DFT results

According to r²SCAN, Er incorporated on the C sublattice in Si2CN4 (No. 41) (remark: this charge state isn't settled) has a Bader charge of the Er atom in charge state -3 of 2.03 e and a Bader charge of the Er atom in charge state -4 of 2.02 e.